Calculated properties

At the r2SCAN level, an O atom (bonded to 2 In and 1 Zn; 3.58 Å from the defect) at an O vacancy holding one H (charge +1; as H on metal; the missing O was bonded to 1 Ga and 2 Zn; nearest metals Zn at 1.7 Å, Zn at 1.8 Å, Ga at 2.6 Å, Zn at 3.1 Å and Ga at 3.2 Å) in amorphous In-Ga-Zn oxide (In:Ga:Zn = 1:1:2) (remark: such values missed their lab check; a learned potential made the glass) shows a ¹⁷O quadrupolar coupling constant C_Q of 5.24 MHz and a quadrupolar asymmetry parameter η_Q of 0.62.
At the LAK on r2SCAN geometries level, an O atom (bonded to 1 In and 2 Ga; 2.93 Å from the defect) at an O vacancy holding two H (charge +2; as one H on metal and a hydroxyl; the missing O was bonded to 3 In; nearest metals In at 2.0 Å, In at 2.1 Å, In at 2.3 Å, Zn at 3.1 Å and In at 3.2 Å) in InGaZnO4 (amorphous) (remark: such values missed their lab check; a learned potential made the glass) shows a ¹⁷O quadrupolar coupling constant C_Q of 5.32 MHz.
According to HSE06 on r2SCAN geometries, an O atom (bonded to 3 In and 1 Zn; to 2 In and 1 Zn without the defect; 2.75 Å from the defect) at an O vacancy holding one H (charge +1; as H on metal; the missing O was bonded to 3 In and 1 Zn; nearest metals Zn at 1.6 Å, In at 2.1 Å, In at 2.6 Å, Zn at 3.0 Å and In at 3.0 Å) in amorphous indium gallium zinc oxide with an atomic ratio of In:Ga:Zn = 5:1:3 (remark: such values missed their lab check; a learned potential made the glass) has a ¹⁷O quadrupolar coupling constant C_Q of -2.41 MHz.
At the LAK on r2SCAN geometries level, an O atom (bonded to 3 Zn; 3.50 Å from the defect) at an O vacancy holding one H (charge -1; as H on metal; the missing O was bonded to 4 Zn; nearest metals Zn at 1.3 Å, Zn at 1.7 Å, Zn at 1.7 Å, Zn at 2.8 Å and In at 3.3 Å) in a-InZnO (In:Zn = 1:3) (remark: such values missed their lab check; a learned potential made the glass; it may ionize in a larger cell; metals trap two of the electrons, and in HSE06 such forms are almost never as stable as charge +1; includes a lasting rearrangement of the glass) shows a ¹⁷O quadrupolar coupling constant C_Q of 4.05 MHz.
According to HSE06 on r2SCAN geometries, an O atom (bonded to 3 In and 1 Ga; 3.32 Å from the defect) at interstitial H (charge -1; as H on metal; nearest metals In at 1.8 Å, In at 1.9 Å, Ga at 3.1 Å, Ga at 3.3 Å and In at 3.3 Å) in amorphous In-Ga-Zn oxide (In:Ga:Zn = 10:1:1) (remark: such values missed their lab check; a learned potential made the glass; usually not the lowest form at this charge; includes a lasting rearrangement of the glass) has a ¹⁷O quadrupolar coupling constant C_Q of -2.54 MHz.
According to HSE06 on r2SCAN geometries, an O atom (bonded to 1 In and 2 Zn; 3.13 Å from the defect) at interstitial H (charge +1; as a hydroxyl; nearest metals Ga at 2.7 Å, In at 2.8 Å, In at 2.8 Å, In at 2.8 Å and Zn at 2.9 Å) in amorphous indium gallium zinc oxide with an atomic ratio of In:Ga:Zn = 3:1:2 (remark: such values missed their lab check; a learned potential made the glass; includes a lasting rearrangement of the glass) has a ¹⁷O quadrupolar coupling constant C_Q of 5.00 MHz.
According to r2SCAN, an O atom (bonded to 2 In and 1 Ga; 2.63 Å from the defect) at interstitial H (charge -1; as H on metal; nearest metals Zn at 1.6 Å, In at 1.9 Å, Ga at 2.8 Å, In at 2.9 Å and In at 2.9 Å) in amorphous indium gallium zinc oxide with an atomic ratio of In:Ga:Zn = 1:2:1 (remark: such values missed their lab check; a learned potential made the glass; usually not the lowest form at this charge) has a ¹⁷O quadrupolar coupling constant C_Q of 3.66 MHz and a quadrupolar asymmetry parameter η_Q of 0.44.
At the r2SCAN level, an O atom (bonded to 1 In, 1 Ga and 2 Zn; 2.89 Å from the defect) at an O vacancy holding two H (charge +2; as one H on metal and a hydroxyl; the missing O was bonded to 1 Ga and 3 Zn; nearest metals Ga at 1.8 Å, Zn at 2.1 Å, Zn at 2.3 Å, Zn at 2.8 Å and Zn at 3.3 Å) in amorphous indium gallium zinc oxide with an atomic ratio of In:Ga:Zn = 1:3:6 (remark: such values missed their lab check; a learned potential made the glass; the structure isn't a minimum in HSE06) shows a ¹⁷O quadrupolar coupling constant C_Q of 2.89 MHz and a quadrupolar asymmetry parameter η_Q of 0.47.
At the LAK on r2SCAN geometries level, an O atom (bonded to 1 In and 3 Zn; 3.72 Å from the defect) at interstitial H (charge -1; as a hydroxyl; nearest metals Ga at 2.3 Å, Zn at 2.5 Å, Zn at 2.5 Å, Zn at 2.5 Å and Ga at 2.6 Å) in amorphous indium gallium zinc oxide with an atomic ratio of In:Ga:Zn = 4:2:3 (remark: such values missed their lab check; a learned potential made the glass; it may ionize in a larger cell; metals trap two of the electrons, and in HSE06 such forms are almost never as stable as charge +1) shows a ¹⁷O quadrupolar coupling constant C_Q of -2.51 MHz.
According to r2SCAN, an O atom (bonded to 2 Ga and 1 Zn at 1.82 to 1.98 Å) in amorphous indium gallium zinc oxide with an atomic ratio of In:Ga:Zn = 1:3:2 (defect-free, quenched sample 4) (remark: such values missed their lab check; a learned potential made the glass) has a ¹⁷O quadrupolar coupling constant C_Q of 4.69 MHz and a quadrupolar asymmetry parameter η_Q of 0.45.
At the r2SCAN level, an O atom (bonded to 2 In and 2 Zn; 2.90 Å from the defect) at interstitial H (charge -1; as H on metal; nearest metals In at 1.7 Å, Ga at 2.5 Å, Ga at 2.6 Å, Zn at 3.2 Å and Ga at 3.3 Å) in amorphous indium gallium zinc oxide with an atomic ratio of In:Ga:Zn = 2:2:1 (remark: such values missed their lab check; a learned potential made the glass; usually not the lowest form at this charge; includes a lasting rearrangement of the glass) shows a ¹⁷O quadrupolar coupling constant C_Q of 1.12 MHz and a quadrupolar asymmetry parameter η_Q of 0.80.
According to HSE06 on r2SCAN geometries, an O atom (bonded to 3 In and 1 Zn at 2.10 to 2.27 Å) in amorphous indium gallium zinc oxide with an atomic ratio of In:Ga:Zn = 3:1:1 (defect-free, quenched sample 3) (remark: such values missed their lab check; a learned potential made the glass) has a ¹⁷O quadrupolar coupling constant C_Q of -2.74 MHz.
According to HSE06 on r2SCAN geometries, an O atom (bonded to 2 In and 1 Zn; 2.95 Å from the defect) at an O vacancy holding one H (charge +1; as H on metal; the missing O was bonded to 3 In and 1 Zn; nearest metals Zn at 2.1 Å, In at 2.1 Å, In at 2.6 Å, In at 3.1 Å and In at 3.2 Å) in a-InZnO (In:Zn = 1:2) (remark: such values missed their lab check; a learned potential made the glass) has a ¹⁷O quadrupolar coupling constant C_Q of -3.56 MHz.
At the LAK on r2SCAN geometries level, an O atom (bonded to 3 Ga at 1.83 to 1.92 Å) in a-GaZnO (Ga:Zn = 5:1) (defect-free, quenched sample 1) (remark: such values missed their lab check; a learned potential made the glass) shows a ¹⁷O quadrupolar coupling constant C_Q of 5.65 MHz.
At the HSE06 on r2SCAN geometries level, an O atom (bonded to 2 Ga and 1 Zn; 3.22 Å from the defect) at an O vacancy holding one H (charge -1; as H on metal; the missing O was bonded to 2 Ga and 1 Zn; nearest metals Ga at 1.3 Å, Ga at 2.0 Å, Zn at 2.1 Å, Ga at 3.1 Å and Ga at 3.3 Å) in a-GaZnO (Ga:Zn = 2:1) (remark: such values missed their lab check; a learned potential made the glass; metals trap two of the electrons, and in HSE06 such forms are almost never as stable as charge +1; the sign means little, as η is near 1) shows a ¹⁷O quadrupolar coupling constant C_Q of -4.82 MHz.
At the r2SCAN level, an O atom (neighbours Ga at 1.85 Å (which has 4 O), In at 2.09 Å (5 O), In at 2.17 Å (5 O); 2.74 Å from the defect) at an O vacancy holding one H (charge -1; as H on metal; the missing O was bonded to 2 In, 1 Ga and 1 Zn; nearest metals In at 1.5 Å, In at 1.8 Å, In at 2.6 Å, In at 2.8 Å and Ga at 3.4 Å) in amorphous indium gallium zinc oxide with an atomic ratio of In:Ga:Zn = 2:3:1 (remark: such values missed their lab check; a learned potential made the glass; metals trap two of the electrons, and in HSE06 such forms are almost never as stable as charge +1) shows a ¹⁷O quadrupolar coupling constant C_Q of 5.77 MHz and a quadrupolar asymmetry parameter η_Q of 0.25.